DFT results

NiNb (P2₁/m, monoclinic) was studied in DFT (r2SCAN), where its calculated band gap equals 0.0 eV. BaCu2 (Fd-3m) (on the lattice of BaPd2) was studied in DFT (LDA), where its calculated band gap equals 0.0 eV. Within DFT-PBEsol, TaTi3S4Se4 (P3m1) (on the lattice of TaMo3S4Se4) is found to have a calculated band gap of 0.0 eV. Na₂K₃RbAs₂ (P3m1, trigonal) (-1% uniaxial strain along [11-20]) was studied in DFT-PBEsol, where its calculated band gap equals 0.2 eV.